Calculated properties

According to HSE06-D3(BJ)//r2SCAN+rVV10 with a CCSD(T) cluster correction, the etch step (*O)SiF3 + HCl(g) → *OH + SiClF3(g) (HCl breaking the last Si-O back bond; once the site has reacted with 3 HF) on clean α-quartz SiO2(0001) with siloxane-bridge termination (in-plane cell area of 1.44 nm²) (remark: not checked against measurements) has an adsorption energy before reaction (negative if bound) of -0.23 eV, a reaction energy (from the separated reactants to the separated products) of 0.46 eV, a reaction energy (from the separated reactants to the adsorbed products, before desorption) of 0.12 eV and a desorption energy of the gaseous product of 0.34 eV. According to ωB97M-V//r2SCAN+rVV10, the etch step (*Ge)3GeF + H2O(g) → (*Ge)2GeF(OH) + *GeH (H2O breaking the Ge-Ge back bond) on (111) surface of germanium with one F atop every top-layer Ge atom (cell area 1.25 nm²) (remark: not checked against measurements) has an adsorption energy before reaction (negative if bound) of -0.59 eV and a reaction energy (from the separated reactants to the product) of 0.50 eV. According to r2SCAN+rVV10, the etch step CF4(g) → CF3 (on 2 Ti) + F (on 1 Ti) (CF4 breaking its C-F bond) on pristine TiN(100) surface (cell area 1.16 nm²) (remark: not checked against measurements) has an adsorption energy before reaction (negative if bound) of -0.32 eV and a reaction energy (from the separated reactants to the product) of -2.58 eV. At the HSE06-D3(BJ)//r2SCAN+rVV10 level, the etch step F2(g) → F (on a further Br) + F (on the site's neighbour Br), with the surface's Si-Br parted (the first reaction of F2 near the Si-Si back bond of (*Si)2SiBr2; once the site has reacted with 1 Br2) on dimerized Si(100)-(2×1) with one terminal Si-Br bond per dimer atom (in-plane cell area of 1.18 nm²) (remark: not checked against measurements; includes the strain of a crowded layer; one ligand starts as a bridge to another atom) shows an adsorption energy before reaction (negative if bound) of 0.16 eV and a reaction energy (from the separated reactants to the product) of -1.70 eV. At the RPBE//r2SCAN+rVV10 level, the ligand transfer F* + Zn(CH3)2 → CH3* + ZnF(CH3), which hands CH3 to a top In atom (originally bonded to 3 O and 3 F) on fluorinated bixbyite In2O3(111), with 3.4 F per nm² (1.78 nm² cell) (remark: not checked against measurements; the reagent may bind far more strongly at the surface's O) shows an adsorption energy before reaction (negative if bound) of 0.39 eV.